Calculated properties

TiB [Cmcm] by DFT-PBEsol -> density of states within about 0.4 eV of the Fermi level 0.575 states/eV per atom